First-principles data

We ran r2SCAN with HSE06 band edges on a N-on-O substitution (N(O)) in hexagonal Ba3BO3As (P6_3/mmc) (remark: further charges may be stable) and found that its classical electron capture barrier for charge state 0 is 0.47 eV.

We ran r2SCAN with HSE06 band edges on a Mo-on-Sb substitution (Mo(Sb)) in trigonal BaSb2O6 (P-31m) (in the growth that favours it most) and found that its formation energy in the 0 charge state with the Fermi level at the valence band maximum is 1.02 eV.

We ran r2SCAN with spin–orbit coupling on L10 PdMn and found that its magnetic anisotropy energy density is -0.29 MJ/m³ and its magnetocrystalline energy is -0.053 meV per magnetic atom.

When tetragonal AuLaSb2 (P4/nmm) is calculated with vdW-DF3-opt2, the bulk elastic modulus is 71 GPa.

When interstitial Ag in amorphous La2Si2O7 (mean over sites) is calculated with HSE06 (remark: this method missed its lab check; a learned potential made the glass; only 2 of 6 sites gave a value), the vertical transition level (+1 → 0) relative to the valence band maximum is 5.71 eV and the vertical charge transition level below the CBM, charge +1 to 0 is 0.34 eV.

When orthorhombic Rh2MnCr (Cmmm) is calculated with r2SCAN with spin–orbit coupling, the magnetic anisotropy energy density is 0.039 MJ/m³ and the magnetocrystalline energy is 0.0066 meV per magnetic atom.

When orthorhombic CeP (Cmmm) is calculated with r2SCAN, the calculated band gap is 0.00 eV.

When monoclinic V3O13P3 (P2_1/m) is calculated with r2SCAN+U shifted to the HSE06 gap, the index of refraction n for 589 nm light is 1.85.

We ran r2SCAN+rVV10 with HSE06 band edges on 1L Bi2Se3 contacted by Bi(0001) (remark: this method failed a lab check: a barrier's change between two contacts, against spectra) and found that its electron Schottky barrier is -0.827 eV.

When orthorhombic CdCu2SiSe2S2 (Fmm2) is calculated with HSE06 with spin–orbit coupling, the equilibrium electron-hole pair density of the undoped crystal at 900 K is 4.5e+14 cm⁻³.

When monoclinic GeP is calculated with r2SCAN with spin–orbit coupling (remark: The undoped crystal's own electrons and holes change the coefficient by 10 μV/K or more up to 10¹⁹ per cm³ at 900 K, and the second set's often at heavier doping and lower temperature too. Those values hang on the gap, and on giving electrons and holes the same relaxation time. r2SCAN usually makes a gap too narrow. HSE06 gives these bands a gap of 1.10 eV), the S_undoped(600 K) is -1 μV K⁻¹ and the S_undoped(900 K) is -18 μV K⁻¹.

We ran r2SCAN with spin–orbit coupling on rhombohedral Al4PtNiCo2 (R-3m) and found that its magnetic anisotropy energy density is -0.31 MJ/m³ and its magnetocrystalline energy is -0.098 meV per magnetic atom.

When tetragonal Rh2SrO4 (I4_1) is calculated with r2SCAN, the total magnetic moment per atom is 0.29 μB per atom.

We ran r2SCAN with spin–orbit coupling on Ni2PtAl (P4/mmm) and found that its μ_orb of Ni (spins ∥ c) is 0.025 Bohr magnetons, its μ_orb of Al (spins ∥ c) is -0.002 Bohr magnetons, its mL(Ni) with spins along the a direction is 0.009 Bohr magnetons and its mL(Al) with spins along the a direction is 0.002 Bohr magnetons.

When Mn on Hf's site in Hf2N2S (Immm) (in the growth that favours it most) is calculated with r2SCAN with HSE06 band edges (remark: further charges may be stable), the defect formation energy E^f for a mid-gap Fermi level is 1.44 eV.

When orthorhombic AgIrLa2Ge4 (Amm2) is calculated with r2SCAN, the principal EFG component Vzz at the Ir site is 2.56 ×10²¹ V/m², the EFG asymmetry (Ir) is 0.68, the magnitude of CQ(Ir) is 50.6 MHz, the maximum iridium nuclear quadrupole resonance (NQR) frequency is 27.2 MHz and the principal EFG component Vzz at the Ag site is -2.62 ×10²¹ V/m².

We ran r2SCAN with spin–orbit coupling on rhombohedral GeVB2O6 (R-3) and found that its magnetic anisotropy energy density is 0.035 MJ/m³ and its magnetocrystalline energy is 0.020 meV per magnetic atom.

When hole transport in rhombohedral ordered Bi2Te1.5Se1.5 (R3m) is calculated with HSE06 with spin–orbit coupling, the S at carrier concentration 1e+18 cm⁻³ and T = 600 K is 26 μV K⁻¹ and the S at carrier concentration 1e+19 cm⁻³ and T = 600 K is 161 μV K⁻¹.

We ran HSE06 with spin–orbit coupling on electron carriers in rhombohedral As2Te2Se (R-3m) and found that its peak τ-scaled power factor σS²/τ at 600 K under the constraint abs(S) ≥ 100 μV K⁻¹ is 77 ×10¹⁰ W/(m K² s).

We ran r2SCAN on orthorhombic AlY6S4 (Cmcm) and found that its electron count per formula unit in the interstitial region is 0.17.

We ran r2SCAN with HSE06 band edges on interstitial Zn in Zn3BeSe4 (P-43m) and found that its E_CBM - E(0/+2) is 0.88 eV, its E(-2/0) - E_VBM is 2.98 eV and its E_CBM - E(-2/0) is 0.01 eV.

When tetragonal Pt3MnSr2As4 (P-4m2) is calculated with r2SCAN with spin–orbit coupling, the μ_orb of Mn (spins ∥ c) is 0.000 Bohr magnetons and the mL(Mn) with spins along the a direction is 0.022 Bohr magnetons.

When rhombohedral Au6Ba12N (R-3) is calculated with r2SCAN, the principal EFG component Vzz at the Au site is 14.8 ×10²¹ V/m², the EFG asymmetry (Au) is 0.50, the magnitude of CQ(Au) is 195 MHz and the maximum gold nuclear quadrupole resonance (NQR) frequency is 102 MHz.

When orthorhombic In2FeSbO7 (Imma) is calculated with r2SCAN, the T_MFA is 192 K, the paramagnetic Curie–Weiss temperature is -169 K, the bandwidth of spin-wave excitations is 22 meV and the maximum magnon velocity v_max is 11 km s⁻¹.

When cubic GaIrTiMg (F-43m) is calculated with HSE06 with spin–orbit coupling, the intrinsic S at T = 900 K (DOS scattering model) is 691 μV K⁻¹.

We ran r2SCAN+rVV10 with HSE06 band edges on 1L BiOCl contacted by Pt(111) (remark: this method failed a lab check: a barrier's change between two contacts, against spectra) and found that its electron Schottky barrier is 0.441 eV.

We ran r2SCAN+rVV10 on BaTaNbS6 (P3) and found that its single-axis rms displacement u_rms (Ba, 0 K) is 0.047 angstrom, its single-axis rms displacement u_rms (Ta, 0 K) is 0.038 angstrom, its single-axis rms displacement u_rms (Nb, 0 K) is 0.042 angstrom and its single-axis rms displacement u_rms (S, 0 K) is 0.057 angstrom.

When orthorhombic Au2Pd8B (Imm2) is calculated with r2SCAN, the principal EFG component Vzz at the Au site is 1.50 ×10²¹ V/m², the EFG asymmetry (Au) is 0.34, the magnitude of CQ(Au) is 19.9 MHz and the maximum gold nuclear quadrupole resonance (NQR) frequency is 10.1 MHz.

When tetragonal RuK2RbO4 (I-4) is calculated with r2SCAN shifted to the HSE06 gap, the direct absorption edge (α = 10 μm⁻¹) is 2.74 eV.

When AgAl3As2Te2 (P-4m2) is calculated with r2SCAN+rVV10, the single-axis rms displacement u_rms (Ag, 298 K) is 0.179 angstrom, the single-axis rms displacement u_rms (Al, 298 K) is 0.105 angstrom, the single-axis rms displacement u_rms (As, 298 K) is 0.097 angstrom and the single-axis rms displacement u_rms (Te, 298 K) is 0.122 angstrom.

When an Al-on-Sn substitution (Al(Sn)) in cubic SnBi12O20 (I23) (in the growth that favours it most) is calculated with r2SCAN with HSE06 band edges (remark: further charges may be stable), the formation energy in the +1 charge state with the Fermi level at the valence band maximum is 0.39 eV.

When a vacancy on the Sb sublattice (V(Sb)) in double perovskite YBa2SbO6 (in the growth that favours it most) is calculated with r2SCAN with HSE06 band edges, the formation energy in the +3 charge state with the Fermi level at the valence band maximum is 2.82 eV, the formation energy in the +2 charge state with the Fermi level at the valence band maximum is 4.10 eV, the formation energy in the 0 charge state with the Fermi level at the valence band maximum is 7.28 eV and the formation energy in the -1 charge state with the Fermi level at the valence band maximum is 8.91 eV.